Calculated properties

calcium indium sulfide [Cccm] / PET-OMat-S (machine-learned potential) / shear modulus (Hill average) 16.01 GPa / Young's modulus (Hill average) 41.69 GPa / Poisson's ratio (Hill average) 0.302 / longitudinal speed of sound in a polycrystal 3.864 km/s / transverse speed of sound in a polycrystal 2.058 km/s / elastic Debye temperature 234.2 K
GaAl2P3 [Immm] / rSCAN (remark: doubtful: it includes the strain energy of another functional's geometry) / formation energy -0.27 eV/atom
TiTa2Mo3 [P4/mmm] / PET-OMAD-S (machine-learned potential) / lowest optical phonon at the zone centre (negative if imaginary) 63.62 cm⁻¹
Li2GeSe3 [Imm2] / B3LYP / calculated band gap 1.82 eV